r²SCAN+rVV10 gives the ligand transfer F* + Al(CH3)3 → CH3* + AlF(CH3)2, which hands CH3 to a top Al atom (originally bonded to 5 F; already with 2 CH3 in place of as many F) on α-AlF3(01-12) at its fivefold-coordinated site (surface unit cell of 1.92 nm²) (remark: the reference surface relaxed to a lower form; the saddle covers only part of the step) a C-Al distance at the transition state (a bond that the reaction forms) of 2.38 Å, a Al-F distance at the transition state (a bond that the reaction forms) of 1.86 Å, a Al-C distance at the transition state (a bond that the reaction breaks) of 2.08 Å, a F-Al distance at the transition state (a bond that the reaction breaks) of 1.76 Å and a lower bound on the transition state's imaginary frequency of 175 cm-1.